formula; symmetry; case; theory; result
Cs2ScAlTe4; C2, #5; under biaxial strain of +1% in the (001) plane; LDA; "energy relative to the unstrained structure 0.619 meV/atom; mean biaxial stress (tension positive) 0.282 GPa"
VNbMoP3; R3; +1.6% biaxial strain in the (0001) plane; HSE06; frequency of the lowest Γ-point optical mode (negative values denote imaginary frequencies) 204.7 cm-1
ScGaAl2N4; Cmmm, #65; uniaxial [100] strain of +1.5%, laterally clamped; B1WC; computed minimum direct band gap 3.470 eV
Cs2NaZnF6; Fm-3m, #225; at 4 GPa; SevenNet-l3i5 (machine-learned potential); atomic volume 15.9 A^3/atom